When NaAg2ScCl6 (R-3) is calculated with LDA, the energy of mixing from Na3ScCl6 and Ag3ScCl6 in the R-3 structure is -2.060 meV/atom.
We ran GGA-PBEsol on CsNaH4N2 (Pm) and found that its lowest optical phonon at the zone centre (negative if imaginary) is -330.2 cm⁻¹, its mean electronic relative permittivity is 2.737 and its long-wavelength refractive index (mean over directions) is 1.655.
We ran r²SCAN on Ba4SrAu2S7O (Cm, No. 8) (ε_biax = +1.5% in the (100) plane) and found that its volume is 26.9 Å³ per atom.
When GaBAs2 (R3m, No. 160) is calculated with r²SCAN, the lowest optical phonon at the zone centre (negative if imaginary) is 86.68 cm⁻¹.
When CrGe2 (P6222, No. 180) is calculated with SevenNet-l3i5 (machine-learned potential) (remark: without LO-TO splitting), the top optical phonon is 258 cm⁻¹.
When Mo2IrRu5Al4 (I4/mmm) is calculated with r²SCAN, the volume is 13.7 Å³ per atom.
We ran HSE12+SOC on Nb4B2SnS (P-6m2, No. 187) and found that its density of states within about 0.2 eV of the Fermi level is 0.280 states/eV per atom.
When Ca2YS3 (P-3m1) is calculated with GGA-PBEsol, the bulk modulus is 74 GPa.